Computed values

- SrVTeO6 in P312, (10-11) surface: DFT (r2SCAN) (remark: may be polar) surface energy 0.61 J/m2
- Ta3W5Mo4(2 0 -1) surface in C2/m: DFT-PBEsol surface energy 3.63 J/m2
- calcium metaantimonate(0001) surface in P6_3/mcm, different surface termination: DFT (r2SCAN) (remark: may be polar) surface energy 2.15 J/m2
- iron trialuminide(2 1 2) surface in P4_2/mnm, spin polarization neglected: DFT (r2SCAN) (remark: may be polar) surface energy 1.96 J/m2
- CuAl2BO6(0 1 2) surface in Pnma: r2SCAN+U (remark: may be polar) surface energy 1.42 J/m2
- LiMg4RhF12(1 0 0) surface in I4_1md: DFT (r2SCAN) surface energy 0.86 J/m2
- BaCaPd4Si4(0 1 3) surface in Pmma: DFT (r2SCAN) surface energy 1.01 J/m2
- β-zinc molybdenum oxide(1 2 0) surface: DFT (r2SCAN) surface energy 0.67 J/m2
- Hf5Sn4 in P63/mcm, (11-20) surface: DFT (r2SCAN) surface energy 1.47 J/m2
- RuIrSiP(0 1 1) surface in P2_1/c: DFT (r2SCAN) surface energy 1.78 J/m2
- Si5O4N4(1 0 0) surface in Pmn2_1: DFT (r2SCAN) surface energy 2.07 J/m2
- tantalum(V) oxide(1 0 0) surface in I-4: DFT (r2SCAN) surface energy 1.09 J/m2
- BaScSi in P4/nmm, (001) surface: r2SCAN+rVV10 surface energy 0.44 J/m2
- Zr4MoC4N in P63/mmc, (10-13) surface: DFT (r2SCAN) (remark: perhaps lowered by a distortion) surface energy 2.65 J/m2
- ScCu(1 3 0) surface in Cmcm: DFT (r2SCAN) surface energy 1.42 J/m2
- Hf7B10N2(10-17) surface in P-6m2: DFT (r2SCAN) surface energy 2.84 J/m2
- Cs15LiPd8I16Cl32(1 1 0) surface in C2: DFT (r2SCAN) surface energy 0.11 J/m2
- Y2WN4(0 2 1) surface in Pnma: DFT (r2SCAN) surface energy 1.66 J/m2
- tin(IV) selenide(0 0 1) surface in Pnma: r2SCAN+rVV10 surface energy 0.21 J/m2
- Li2HfAl(3 3 1) surface in F-43m: DFT (r2SCAN) surface energy 1.17 J/m2
- CoSn2 in I4/mcm, (110) surface: DFT (r2SCAN) surface energy 0.74 J/m2
- Bi8Ti16O43 in P1, (101) surface: DFT (r2SCAN) surface energy 0.83 J/m2
- L-LiTa3O8(2 1 -2) surface: DFT (r2SCAN) surface energy 1.15 J/m2
- SmPd2Pb in Fm-3m, (331) surface: DFT (r2SCAN) surface energy 1.06 J/m2